DFT results

ordered AlSe0.25S0.75 [P3m1] | PBE+D3(BJ) | effective mass of electrons 0.52 mₑ
MnSe [Cmc2_1] | optB88-vdW+U (remark: doubtful) | effective mass of electrons 0.95 mₑ
ZrSn2GeSi2N8 [Pm], -4.5% uniaxial strain along [001] | DFT (PBE) | effective mass of electrons 0.29 mₑ
ordered W0.5Mo0.5S2 [R3m], under biaxial strain of +3% in the (0001) plane | PBE+D3(BJ) | effective mass of electrons 0.59 mₑ
SnSb2O6 [R3], uniaxial [11-20] strain of +1.5% | PBE+D3(BJ) | effective mass of electrons 1.31 mₑ
TiZrMg2O6 [Fm-3m] | r2SCAN meta-GGA | effective mass of electrons 0.32 mₑ
InScAsCl [R3m] | optB88-vdW | effective mass of electrons 1.24 mₑ
Al3As2P [P3m1] | TPSS | effective mass of electrons 0.32 mₑ
NbTaLu2O8 [P2], uniaxial [100] strain of -2.25% | DFT (PBE) (remark: doubtful) | effective mass of electrons 2.69 mₑ
Zn3GaAlO6 [R3m], +3% uniaxial strain along [0001], other dimensions held | DFT (PBE) | effective mass of electrons 0.22 mₑ
YInO3 [R32] | DFT (PBEsol) | effective mass of electrons 0.31 mₑ
Ruddlesden-Popper Sr2SnO4 [I4/mmm], +1% biaxial strain in the (100) plane | DFT (PBEsol) | effective mass of electrons 0.35 mₑ
Y2Mg3As4 [P-43m] | DFT (PBE) | effective mass of electrons 0.44 mₑ
TiSiC2 [P3m1] | revPBE | effective mass of electrons 0.95 mₑ
Ga2ZnS2Se2 [Cmm2] | DFT-LDA | effective mass of electrons 0.18 mₑ
InYF6 [P4/mmm], under biaxial strain of +1.5% in the (110) plane | r²SCAN+SOC | effective mass of electrons 0.59 mₑ